Formula; System; Method; Remark; Binding energy of occupied level 13 (counted from the highest, with levels of like energy grouped) [eV]; Binding energy of occupied level 14 (counted from the highest, with levels of like energy grouped) [eV]; Binding energy of occupied level 15 (counted from the highest, with levels of like energy grouped) [eV]
gaseous W(PF3)3; name: tris(trifluorophosphine)tungsten; G0W0@ωB97X-D3(BJ)//ωB97X-D3(BJ); not checked against measurements; 22.2; 37.7; 39.2